Simulation summary

saddle point for the gas-phase Ga(C2H5)3 + SiH4 → Ga(C2H5)2(SiH3) + C2H6 silylation reaction, singlet-state reaction / ωB97X-D3(BJ) / r(Ga–C) for the bond being broken 2.18 Å / Mayer bond order of the breaking Ga–C bond 0.59 / r(H–Si) for the bond being broken 1.87 Å / Mayer bond order of the breaking H–Si bond 0.37 / forming Ga–Si bond length 2.62 Å / Mayer bond order of the forming Ga-Si bond 0.47
gas-phase dissociative ionization e⁻ + ZrMeCl → ZrMe⁺ + Cl + 2 e⁻ / CCSD(T)//ωB97X-D3(BJ) (remark: not checked against measurements; a ground state's spin is unsure) / thermodynamic threshold energy at 0 K 11.36 eV
slab model of the orthorhombic Pca21 Hf0.5Zr0.5O2 (001) surface (free-standing, 8 cation layers), (1×2) slab polarized along c, alternating planes of hafnium and zirconium, 1 O²⁻ per 53 Å² cell taken from the negative face and placed on the positive face / r2SCAN+rVV10 (remark: not checked against measurements) / surface energy σ (mean of both faces) 2.23 J m-2 / energy with respect to the bulk monoclinic (P21/c) phase 498.5 meV per cation / parent-crystal ΔE vs. bulk monoclinic (P21/c) 39.3 meV per cation / E_vac(P+ face) − E_vac(P− face) -0.43 eV
InGaZnO4 (R3m) with Tl on 11.1% of the Ga sites (1.4×10²¹ cm⁻³), crystal with Ga and Zn in separate layers, periodic array of neutral dopants, at the undoped r2SCAN lattice / r2SCAN (remark: not checked against measurements) / average linear lattice strain if the cell were allowed to relax 0.571 % / relative c-axis expansion expected on cell optimization 0.291 % / in-plane lattice strain (⊥ c) on relaxing the cell 0.710 % / lattice strain Δa/a0 normalised by the number of dopant atoms per unit volume 4.19 Å³ / calculated strain-only band gap change ΔEg on doping -0.059 eV
pristine Cu(100), ordered monolayer of the carboxylic acid C19H38O2 (R-COOH → RCOO* + ½ H2, R = octadecyl), grafting density 3.94 molecules/nm², 1 per simulation cell / optB88-vdW on rev-vdW-DF2 geometries (remark: not checked against measurements) / grafting energy per molecule from the vapour onto the ungrafted surface (favourable when negative) -3.16 eV
5-layer stack of MoS2 in AbA BcB CaC AcA CbC stacking, stacking order: bottom → top, anions: uppercase / r2SCAN+rVV10 (remark: not checked against measurements) / change in average atomic-site electrostatic potential from layer 1 to layer 2 (numbered from the bottom up) -47.1 mV / areal density of electrons transferred upward from layer 1 to layer 2 1.69 ×10¹² cm⁻² / change in average atomic-site electrostatic potential from layer 2 to layer 3 (numbered from the bottom up) -56.5 mV / areal density of electrons transferred upward from layer 2 to layer 3 1.78 ×10¹² cm⁻² / change in average atomic-site electrostatic potential from layer 3 to layer 4 (numbered from the bottom up) -1.3 mV / areal density of electrons transferred upward from layer 3 to layer 4 -0.05 ×10¹² cm⁻²
non-crystalline In–Ga–Zn oxide with [In]:[Ga]:[Zn] = 4:2:3, In atom (bonded to 5 O; to 6 O without the defect; 2.70 Å from the defect) at an O vacancy (charge 0; the missing O was bonded to 3 In and 1 Zn; nearest metals Zn at 1.8 Å, In at 2.1 Å, In at 2.6 Å, In at 2.7 Å and Ga at 3.1 Å) / r2SCAN (remark: not checked against measurements; a learned potential made the glass; with the core hole its sign may differ) / initial-state ΔBE(In 1s) vs. the In mean in the defect-free film 0.04 eV / initial-state contribution to the In 1s binding energy shift, referenced to the same atom with no defect present 0.17 eV
a-SiO2 with a surface OH coverage of 4.1 per nm², reaction O-H* + MoCp2H2 → O-MoH(C5H5)2* + H2 (MoCp2H2 = bis(cyclopentadienyl)dihydridomolybdenum) at a full inhibitor layer of bis(dimethylamino)dimethylsilane (bound by SiMe2(NMe2)2 + H* → SiC4H12N* + C2H7N; 2.1 per nm²), slab cell with a surface area of 1.45 nm² / r2SCAN+rVV10 (remark: not checked against measurements; a spectator ligand has slipped on or left its metal; an unconfirmed saddle; one patch of a glass that a learned potential made; the slab has a lower form) / TS energy relative to separated reactants 2.26 eV / Ea from the adsorbed state 3.06 eV / shift of the transition-state energy by the inhibitor, inhibited less uninhibited surface, each at its best site 2.06 eV
Al(C2H5)2I(ads) → Al(C2H5)I(ads) + C2H5(ads) on Al-terminated theta-CuAl2(001) / rev-vdW-DF2 / Al–C distance in the transition state, breaking bond 2.63 Å / magnitude of the TS imaginary frequency with the slab atoms held fixed 81 cm⁻¹ / transition-state net Bader charge of the adsorbate -0.55 e / zero-point vibrational energy correction to the forward reaction barrier -0.01 eV
the gas-phase dissociation GaMe2(NiPr2)⁺ → GaMe2⁺ + NiPr2 / ωB97M-V//ωB97X-D3(BJ) (remark: not checked against measurements) / E_diss at 0 K 2.22 eV
gaseous SbH2(NEtMe)⁻, doublet, anion of: (ethylmethylamido)dihydridoantimony / ωB97X-D3(BJ) (remark: the ion is at best metastable) / Hirshfeld charge on Sb -0.20 e / Hirshfeld charge of the least positive terminal H on the central Sb -0.19 e / highest Hirshfeld (stockholder) charge on a single-atom hydrogen ligand of the antimony center -0.10 e / Hirshfeld group charge of the methylethylamido (NMeEt) ligand -0.50 e / Hirshfeld spin population ρ_spin(Sb) 0.62 / lowest spin population from Hirshfeld analysis for a terminal hydrogen attached to the antimony centre 0.01
the gas-phase protolysis Ru(C2H5)Cp(CO)2 + HN(CH3)2 → Ru(N(CH3)2)Cp(CO)2 + C2H6 / ωB97X-D3(BJ) / r(Ru–N) for the bond formed in the first product 2.07 Å / Ru–N Mayer bond order in the first product (new bond) 0.82 / Hirshfeld charge q(Ru) in the first product 0.38 e / length of the new hydrogen–carbon bond in the second reaction product 1.10 Å / H-C Mayer BO (bond formed, product 2) 0.98
*Si2Cl6 → *SiCl2SiCl3 + *Cl on Mo3Si(110) (Si-terminated) / r2SCAN+rVV10//rev-vdW-DF2 (remark: the same calculation in rev-vdW-DF2 missed its lab check; DFT didn't follow the whole path) / activation barrier relative to the adsorbed reactant 0.07 eV / transition-state level on the energy profile, with the gas-phase reactant as zero -0.64 eV
Co(CH3CH(CH3)NC(CH3)NC(CH3)CH3)(iPr-amd) adsorbed on Co/Si-terminated CoSi(100), iPr-amd: N,N'-diisopropylacetamidinate / rev-vdW-DF2 (remark: some starts fell apart, so it may be short-lived) / shortest adsorbate-to-substrate Co–Si bond distance 2.20 Å / minimum Co-Co bond length between adsorbate and surface 2.55 Å / shortest adsorbate-to-substrate C–Co bond distance 2.09 Å / shortest adsorbate-to-substrate N–Co bond distance 1.91 Å / shortest adsorbate-to-substrate N–Si bond distance 1.94 Å / maximum C–C bond distance in the adsorbate 1.54 Å
a-InGaZnO4 (low density, 4.75 g/cc), O atom (bonded to 2 Ga and 1 Zn; 3.98 Å from the defect) at an O vacancy (charge 0; the missing O was bonded to 2 In, 1 Ga and 1 Zn; nearest metals Ga at 2.0 Å, Zn at 2.5 Å, In at 2.6 Å, In at 2.9 Å and Zn at 3.3 Å) / LAK on r2SCAN geometries (remark: such values missed their lab check; a learned potential made the glass) / ¹⁷O quadrupole coupling constant (C_Q) 4.88 MHz
pristine Ta(110), ordered monolayer of the thiol C10H5F17S (R-SH → RS* + ½ H2, R = 1H,1H,2H,2H-perfluorodecyl), grafting density 3.72 molecules/nm², 2 per simulation cell / optB88-vdW on rev-vdW-DF2 geometries (remark: not checked against measurements) / grafting energy per molecule from the vapour onto the ungrafted surface (favourable when negative) -3.85 eV